Simulation summary

r²SCAN gives CaCN2 [R-3m] a net magnetization of 0.0 Bohr magnetons per atom.
r²SCAN gives Ca(BF4)2 [I-4m2] a bulk modulus B of 44 GPa.
r²SCAN+rVV10 predicts that Bi<sub>7</sub>Se<sub>11</sub> [P-3m1] has a crystallographic density D<sub>x</sub> of 7.45 g/cm^3, an energy relative to the most stable decomposition products of 38 meV/atom, a crystal binding energy relative to isolated atoms of 3.03 eV per atom and a N(E<sub>F</sub>) of 0.23 per eV per atom.
r²SCAN gives HfZrC<sub>2</sub> [P4/mmm] (remark: 100% if the elements aren't told apart) an area fraction of the dominant facet family in the Wulff shape of 67 %.
r²SCAN gives ThCoGe2 [Immm] a bulk modulus B of 129 GPa.
r²SCAN+rVV10 gives Li<sub>12</sub>Ag<sub>12</sub>Cu<sub>10</sub>Se<sub>3</sub>I<sub>32</sub> [P2] (remark: the magnetic order is undecided) a net magnetization of 0.0 Bohr magnetons per atom.
r²SCAN predicts that the (001) RbPb<sub>26</sub>Se<sub>26</sub>F surface [I4mm] has a surface energy of 0.2 J m-2.
r²SCAN+rVV10 gives TlInCl2 [P213] a crystallographic density D<sub>x</sub> of 5.61 g/cm^3, an energy relative to the most stable decomposition products of 33 meV/atom and a crystal binding energy relative to isolated atoms of 3.00 eV per atom.